Simulation summary

- monoclinic Ba3Zn2Sn2 (No. 12), Hg dopant on a Zn site, 1 of 8 replaced: r2SCAN lattice constant a 12.61 Å, unit-cell parameter b 5.119 Å, c-axis lattice parameter 8.245 Å, doped-site bond distance d_avg, averaged over the 3 nearest neighbours 2.999 Å, atomic volume change ΔΩ/Ω_0 0.571 %
- strontium hydride iodide (SrHI), freestanding sheet: HISS ionisation energy 7.56 eV
- orthorhombic GeSi5 (No. 31), (010) surface, film thickness: 11.6 Å, termination: H: r2SCAN electron affinity (EA) 3.66 eV
- WSeTe, sheet: PBEsol mean density of states in a window of roughly ±0.4 eV centred on E_F 0.280 states/eV per atom